Simulation summary

B3LYP-D4/C-PCM gives the third transition state in the aqueous cleavage of the Zr-O bond of ZrF3-OZr(OH)3 (a cluster model of ZrO2) by HF (3 further explicit waters, etchant at 1 mol/L, a path on which the metal first binds the new group; at this point: Zr-O breaks) a Zr–O distance to the leaving group of 3.216 Å and an imaginary frequency magnitude of 102 cm⁻¹.